Crystal; System; Theory; Mean lateral stress (at the highest normal stress, tension positive) [GPa]
a perfect crystal of fcc Ir; pulled normal to (113) at 0 K with the lateral lattice held and no shear, in its smallest cell, which allows no slip; r²SCAN; 26.3